LAK on r²SCAN geometries run on amorphous InGaZnO4 (cooled at 270 K/ps), O atom (neighbours Ga at 1.85 Å (which has 3 O), Zn at 1.94 Å (4 O), In at 2.19 Å (6 O), Zn at 2.34 Å (4 O); 2.92 Å from the defect) at an O vacancy (charge +1; the missing O was bonded to 2 Ga and 1 Zn; nearest metals Ga at 1.8 Å, Ga at 2.0 Å, Zn at 2.5 Å, Zn at 3.1 Å and In at 3.3 Å) (remark: a learned potential made the glass; this form is never the stable one in HSE06) finished: site-projected s spin magnetisation (PAW sphere) = 0.003 electrons, p-orbital spin population in the atom's PAW sphere = 0.041 electrons